Rh₃Sn₂Ti₂ (R3m) was studied in r²SCAN, where its number of 5p electrons per tin atom in filled states equals 2.9 and its normalized first moment of the occupied Sn 5p projected density of states about E_F equals -3.85 eV. Au₂CoLa₈Rh (P2/m) was studied in r²SCAN, where its number of 5d electrons per lanthanum atom in filled states equals 2.2, its normalized first moment of the occupied La 5d projected density of states about E_F equals -1.43 eV, its number of 4f electrons per lanthanum atom in filled states equals 0.2, its normalized first moment of the occupied La 4f projected density of states about E_F equals -1.58 eV, its number of 3d electrons per cobalt atom in filled states equals 7.9 and its normalized first moment of the occupied Co 3d projected density of states about E_F equals -1.81 eV. Within r²SCAN, Au₂CuLa₈ (C2/m) is found to have a number of 5d electrons per lanthanum atom in filled states of 2.3, a normalized first moment of the occupied La 5d projected density of states about E_F of -1.28 eV, a number of 4f electrons per lanthanum atom in filled states of 0.1, a normalized first moment of the occupied La 4f projected density of states about E_F of -1.09 eV, a number of 3d electrons per copper atom in filled states of 9.7 and a normalized first moment of the occupied Cu 3d projected density of states about E_F of -3.06 eV. Pt₄Ru (I4/m) was studied in r²SCAN, where its number of 4d electrons per ruthenium atom in filled states equals 7.2, its normalized first moment of the occupied Ru 4d projected density of states about E_F equals -2.89 eV, its number of 5d electrons per platinum atom in filled states equals 8.9 and its normalized first moment of the occupied Pt 5d projected density of states about E_F equals -3.72 eV. Within r2SCAN+rVV10, C₂₄H₂₄N₂O₂ (P-1) is found to have a number of 2p electrons per carbon atom in filled states of 2.8, an occupied C 2p band center relative to the valence band maximum of -4.78 eV, a number of 1s electrons per hydrogen atom in filled states of 0.7, an occupied H 1s band center relative to the valence band maximum of -4.67 eV, a number of 2p electrons per oxygen atom in filled states of 4.5 and an occupied O 2p band center relative to the valence band maximum of -4.01 eV. ThPa2Fe (Cmcm) was studied in r²SCAN, where its number of 5f electrons per protactinium atom in filled states equals 1.6, its normalized first moment of the occupied Pa 5f projected density of states about E_F equals -1.12 eV, its number of 3d electrons per iron atom in filled states equals 6.9 and its normalized first moment of the occupied Fe 3d projected density of states about E_F equals -2.00 eV. Within r²SCAN, La₃Ni₂Si₄ (C2/m) is found to have a number of 5d electrons per lanthanum atom in filled states of 2.2, a normalized first moment of the occupied La 5d projected density of states about E_F of -2.27 eV, a number of 4f electrons per lanthanum atom in filled states of 0.2, a normalized first moment of the occupied La 4f projected density of states about E_F of -1.58 eV, a number of 3d electrons per nickel atom in filled states of 8.9 and a normalized first moment of the occupied Ni 3d projected density of states about E_F of -1.82 eV. ordered CuGa₀.₅Al₀.₅S₂ (I-42m) was studied in r²SCAN, where its number of 3p electrons per sulfur atom in filled states equals 4.8 and its occupied S 3p band center relative to the valence band maximum equals -4.40 eV. B₂CrF₈In (C2/m) was studied in r2SCAN+U, where its number of 5s electrons per indium atom in filled states equals 1.7, its normalized first moment of the occupied In 5s projected density of states about E_F equals -4.34 eV, its number of 5p electrons per indium atom in filled states equals 0.6, its normalized first moment of the occupied In 5p projected density of states about E_F equals -4.44 eV, its number of 3d electrons per chromium atom in filled states equals 4.7 and its normalized first moment of the occupied Cr 3d projected density of states about E_F equals -1.47 eV. Within r2SCAN+rVV10, PaRb₃Sb₃Se₈ (R-3m) is found to have a number of 4p electrons per rubidium atom in filled states of 6.0, an occupied Rb 4p band center relative to the valence band maximum of -12.26 eV, a number of 6d electrons per protactinium atom in filled states of 2.4, a number of 5f electrons per protactinium atom in filled states of 1.8, an occupied Pa 5f band center relative to the valence band maximum of -0.99 eV and a number of 5s electrons per antimony atom in filled states of 2.0. Within r²SCAN, CuIn₄MnS₈ (R3m) is found to have a number of 3d electrons per copper atom in filled states of 9.7, a normalized first moment of the occupied Cu 3d projected density of states about E_F of -1.86 eV, a number of 3d electrons per manganese atom in filled states of 5.2, a normalized first moment of the occupied Mn 3d projected density of states about E_F of -3.44 eV, a number of 5s electrons per indium atom in filled states of 0.9 and a normalized first moment of the occupied In 5s projected density of states about E_F of -6.94 eV. RbNa2BiF6 (R3) was studied in r²SCAN, where its number of 4p electrons per rubidium atom in filled states equals 6.0, its occupied Rb 4p band center relative to the valence band maximum equals -7.79 eV, its number of 6s electrons per bismuth atom in filled states equals 1.8, its occupied Bi 6s band center relative to the valence band maximum equals -7.09 eV, its number of 6p electrons per bismuth atom in filled states equals 1.0 and its occupied Bi 6p band center relative to the valence band maximum equals -3.41 eV. Cl₄HV (C2/c) was studied in r2SCAN+U+rVV10, where its number of 3d electrons per vanadium atom in filled states equals 3.4, its occupied V 3d band center relative to the valence band maximum equals -1.89 eV, its number of 1s electrons per hydrogen atom in filled states equals 0.5, its occupied H 1s band center relative to the valence band maximum equals -6.09 eV, its number of 3p electrons per chlorine atom in filled states equals 5.4 and its occupied Cl 3p band center relative to the valence band maximum equals -2.61 eV. Au₅Bi₂Sb₂ (C2/m) was studied in r2SCAN+rVV10, where its number of 5d electrons per gold atom in filled states equals 9.7, its normalized first moment of the occupied Au 5d projected density of states about E_F equals -4.73 eV, its number of 6s electrons per bismuth atom in filled states equals 1.9, its normalized first moment of the occupied Bi 6s projected density of states about E_F equals -11.07 eV, its number of 6p electrons per bismuth atom in filled states equals 3.2 and its normalized first moment of the occupied Bi 6p projected density of states about E_F equals -3.29 eV. Au₁₀Ga₂Sr (Fmmm) was studied in r²SCAN, where its number of 5d electrons per gold atom in filled states equals 9.7, its normalized first moment of the occupied Au 5d projected density of states about E_F equals -4.60 eV, its number of 4s electrons per gallium atom in filled states equals 1.2, its normalized first moment of the occupied Ga 4s projected density of states about E_F equals -7.53 eV, its number of 4p electrons per gallium atom in filled states equals 2.5 and its normalized first moment of the occupied Ga 4p projected density of states about E_F equals -4.55 eV. Within r²SCAN, Ca₃Cu₆P₅ (Pmmn) is found to have a number of 3d electrons per copper atom in filled states of 9.7, a normalized first moment of the occupied Cu 3d projected density of states about E_F of -3.41 eV, a number of 3p electrons per phosphorus atom in filled states of 4.4 and a normalized first moment of the occupied P 3p projected density of states about E_F of -3.52 eV. Within r2SCAN+U, FeO₇RuY₂ (Imma) is found to have a number of 2p electrons per oxygen atom in filled states of 5.0 and a normalized first moment of the occupied O 2p projected density of states about E_F of -3.69 eV. Within r²SCAN, CLa₄OS₂ (P2/m) is found to have a number of 2p electrons per oxygen atom in filled states of 4.8, a normalized first moment of the occupied O 2p projected density of states about E_F of -4.70 eV, a number of 3p electrons per sulfur atom in filled states of 4.5 and a normalized first moment of the occupied S 3p projected density of states about E_F of -4.21 eV. Within r²SCAN, Cu₃Ga₅Y₂ (P-4m2) is found to have a number of 4d electrons per yttrium atom in filled states of 2.1, a normalized first moment of the occupied Y 4d projected density of states about E_F of -2.30 eV, a number of 3d electrons per copper atom in filled states of 9.7, a normalized first moment of the occupied Cu 3d projected density of states about E_F of -3.31 eV, a number of 4s electrons per gallium atom in filled states of 1.1 and a normalized first moment of the occupied Ga 4s projected density of states about E_F of -7.10 eV. Within r²SCAN, CaIrSi (P4/nmm) is found to have a number of 5d electrons per iridium atom in filled states of 8.2, a normalized first moment of the occupied Ir 5d projected density of states about E_F of -3.63 eV, a number of 3p electrons per silicon atom in filled states of 3.3 and a normalized first moment of the occupied Si 3p projected density of states about E_F of -3.70 eV. Ag2CuAsSe4 (I-4) was studied in r2SCAN+rVV10, where its number of 4p electrons per arsenic atom in filled states equals 2.8, its number of 4p electrons per selenium atom in filled states equals 4.6 and its normalized first moment of the occupied Se 4p projected density of states about E_F equals -3.52 eV. Within r²SCAN, In₃La₂Zn (Fmmm) is found to have a number of 5d electrons per lanthanum atom in filled states of 2.3, a normalized first moment of the occupied La 5d projected density of states about E_F of -1.74 eV, a number of 4f electrons per lanthanum atom in filled states of 0.1, a normalized first moment of the occupied La 4f projected density of states about E_F of -1.33 eV, a number of 3d electrons per zinc atom in filled states of 9.9 and a normalized first moment of the occupied Zn 3d projected density of states about E_F of -7.40 eV. Within r2SCAN+rVV10, C₈H₁₀N₈O₄Zn₂ (C2/c) is found to have a number of 3d electrons per zinc atom in filled states of 9.9, an occupied Zn 3d band center relative to the valence band maximum of -5.19 eV, a number of 2p electrons per carbon atom in filled states of 2.2, an occupied C 2p band center relative to the valence band maximum of -5.65 eV, a number of 2p electrons per oxygen atom in filled states of 4.7 and an occupied O 2p band center relative to the valence band maximum of -3.53 eV. Cu₃La₄Sb₈ (P-4m2) was studied in r2SCAN+rVV10, where its number of 5s electrons per antimony atom in filled states equals 1.6, its normalized first moment of the occupied Sb 5s projected density of states about E_F equals -9.21 eV, its number of 5p electrons per antimony atom in filled states equals 3.5 and its normalized first moment of the occupied Sb 5p projected density of states about E_F equals -2.57 eV. YMnC2 (Amm2) was studied in r²SCAN, where its number of 4d electrons per yttrium atom in filled states equals 2.0, its normalized first moment of the occupied Y 4d projected density of states about E_F equals -3.52 eV, its number of 3d electrons per manganese atom in filled states equals 5.6, its normalized first moment of the occupied Mn 3d projected density of states about E_F equals -2.72 eV, its number of 2p electrons per carbon atom in filled states equals 3.3 and its normalized first moment of the occupied C 2p projected density of states about E_F equals -4.86 eV. Within r²SCAN, Ba3Lu2TcO9 (P-3m1) is found to have a number of 5p electrons per barium atom in filled states of 5.9, a normalized first moment of the occupied Ba 5p projected density of states about E_F of -12.10 eV, a number of 5d electrons per lutetium atom in filled states of 1.3, a normalized first moment of the occupied Lu 5d projected density of states about E_F of -3.32 eV, a number of 4f electrons per lutetium atom in filled states of 14 and a normalized first moment of the occupied Lu 4f projected density of states about E_F of -2.43 eV. LaNi2Au (Pmma) was studied in r²SCAN, where its number of 5d electrons per lanthanum atom in filled states equals 2.4, its normalized first moment of the occupied La 5d projected density of states about E_F equals -2.85 eV, its number of 4f electrons per lanthanum atom in filled states equals 0.2, its normalized first moment of the occupied La 4f projected density of states about E_F equals -2.19 eV, its number of 3d electrons per nickel atom in filled states equals 8.9 and its normalized first moment of the occupied Ni 3d projected density of states about E_F equals -1.75 eV. C14H14N4O2 (P-1) was studied in r2SCAN+rVV10, where its number of 2p electrons per nitrogen atom in filled states equals 3.2 and its occupied N 2p band center relative to the valence band maximum equals -4.95 eV. Within r2SCAN+U, MoO₈ScSr₄ (P2/m) is found to have a number of 3d electrons per scandium atom in filled states of 1.3, an occupied Sc 3d band center relative to the valence band maximum of -3.79 eV, a number of 4d electrons per molybdenum atom in filled states of 3.5, an occupied Mo 4d band center relative to the valence band maximum of -5.13 eV, a number of 2p electrons per oxygen atom in filled states of 5.1 and an occupied O 2p band center relative to the valence band maximum of -3.18 eV. Ba2MgUSe5 (Cmc21) was studied in r2SCAN+rVV10, where its number of 5p electrons per barium atom in filled states equals 6.0, its occupied Ba 5p band center relative to the valence band maximum equals -13.02 eV, its number of 6d electrons per uranium atom in filled states equals 2.4, its number of 5f electrons per uranium atom in filled states equals 2.9, its occupied U 5f band center relative to the valence band maximum equals -0.95 eV and its number of 4p electrons per selenium atom in filled states equals 5.0. Within r²SCAN, AlIrMnRu (F-43m) is found to have a number of 3p electrons per aluminum atom in filled states of 2.3 and a normalized first moment of the occupied Al 3p projected density of states about E_F of -4.04 eV. BaSr5O6 (C2/m) was studied in r²SCAN, where its number of 5p electrons per barium atom in filled states equals 5.9, its occupied Ba 5p band center relative to the valence band maximum equals -10.50 eV, its number of 2p electrons per oxygen atom in filled states equals 5.4 and its occupied O 2p band center relative to the valence band maximum equals -0.82 eV.